When the reaction N-H* + Ge2H6 → N-GeH3* + GeH4 on non-crystalline Si$_{3}$N$_{4}$ with 4.3 surface NH$_{2}$ and 4.3 surface NH per square nanometer (10 Pa gas pressure, 1.16 nm² cell) is calculated with transition-state theory on optB88-vdW//r²SCAN+rVV10 (remark: not checked against measurements; its edge-sharing tetrahedra may be unusually reactive; one patch of a glass that a learned potential made; the slab has a lower form), the Arrhenius activation energy for desorption of the gaseous product at 250 °C is 0.26 eV and the 250 °C desorption rate constant of the gaseous product, as log10(k/s⁻¹) is 12.0.

We ran ωB97M-V/SMD//B3LYP-D4 on the aqueous cleavage of the Ge-Ge bond of GeH(SiH3)2-GeH3 (a cluster model of SiGe) by HF (3 further explicit waters, etchant at 1 mol/L, direct path with no adduct) (remark: this method missed its lab check) and found that its ΔG$_{RC}$ relative to isolated reactants (T = 25 °C) is 28.7 kJ mol⁻¹, its free energy of activation (ΔG‡) measured from the separate reactants for Ge-Ge bond rupture accompanied by Ge-F bond formation and 4 hydrogen transfers at 25 °C is 170.3 kJ mol⁻¹ and its Gibbs free energy change from the separated reactants to the product complex at 25 °C is 39.0 kJ mol⁻¹.

We ran LC-ωPBE-D3(BJ)/SMD//B3LYP-D4 on the aqueous cleavage of the Si-O bond of Si(OPO(OH)2)(OSiH3)2-OSiH3 (a cluster model of SiO2) by H3PO4 (3 further explicit waters, etchant at 1 mol/L, associative path) (remark: this method missed its lab check) and found that its Gibbs energy of activation at 25 °C taken as the largest increase from the reactants or any preceding minimum is 43.4 kJ mol⁻¹ and its log10 of the per-bond transition state theory rate in s⁻¹ at 25 °C in 1 M etchant is 5.2.

When a Si dangling bond (backed by two N and one O) with added F near the interface of Si2N2O on Si(001) (3.4 Å into the amorphous Si2N2O from interface 2) is calculated with r²SCAN (remark: one site in one model; the site was built around H, so may be tight; a lower structure may be missing; not checked against measurements), the binding energy (positive if bound) relative to interstitial F 3.3 Å into the amorphous Si2N2O (Fermi level at the VBM of Si) is 1.75 eV, the binding energy (positive if bound) relative to interstitial F 3.3 Å into the amorphous Si2N2O (Fermi level at mid-gap of Si) is 1.75 eV and the binding energy (positive if bound) relative to interstitial F 3.3 Å into the amorphous Si2N2O (Fermi level at the CBM of Si) is 1.75 eV.